DFT results

When Ga on Ge's site in diamond-cubic Ge (space group Fd-3m) (charge -1) is calculated with DFT-r2SCAN, the distance from Ga to Ge (the 4 nearest Ge) is 2.43 Å and the stretching force constant between Ga and Ge (the 4 nearest Ge) is 6.8 eV/Å².